Simulation summary

RuWHfC (No. 187) was studied in WC, where its energy of formation equals -0.32 eV/atom.

Li2H4O2BrI (Pmm2) (-1% uniaxial strain along [001]) was studied in LDA, where its volume equals 12.8 Å³/atom.

Cd3MgO4 (No. 215) ([110] axis strained uniaxially by -0.75%) was studied in HSE12, where its volume equals 14.9 Å³/atom.

NbTiCN (No. 164) (using the TiMoCN cell parameters) was studied in PBEsol, where its resistivity from phonons at 300 K (in the basal plane) equals 35.15 μΩ cm, its resistivity from phonons at 300 K (along c) equals 53.23 μΩ cm, its electron-phonon coupling constant λ equals 0.401 and its electrons' mean free path at 300 K equals 4.644 nm.

TiBiO3 (No. 167) was studied in PBEsol, where its density of states within about 0.2 eV of the Fermi level equals 0.431 states/eV per atom.

Within CHGNet 0.3.0 (machine-learned potential), Sr2Mn2OTe2F2 (I4/mmm) (-1.5% uniaxial strain along [110]) (remark: without LO-TO splitting) is found to have a top optical phonon of 367 cm-1.

Al3Ru2 (No. 164) was studied in PBEsol, where its resistivity from phonons at 300 K (in the basal plane) equals 18.36 μΩ cm, its resistivity from phonons at 300 K (along c) equals 27.67 μΩ cm, its electron-phonon coupling constant λ equals 0.237 and its electrons' mean free path at 300 K equals 9.404 nm.

Within r2SCAN, HgLi2SiSe4 (No. 121) is found to have a hole mass (harmonic mean over directions) of 1.315 m_e.

Within r2SCAN, ZnInF3 (No. 221) is found to have a hole mass (harmonic mean over directions) of 1.492 m_e.

Zn2Hg2MgTe5 (No. 44) was studied in HSE06, where its lowest optical phonon at the zone centre (negative if imaginary) equals 21.69 cm⁻¹.

Within PBEsol, CuSrGe3 (No. 107) is found to have a phonon-limited resistivity at 300 K of 16.1 μΩ cm.

Na2Ga2O2SSe (Pm) (-1% biaxial strain in the (001) plane) was studied in PBEsol, where its volume equals 18.9 Å³/atom.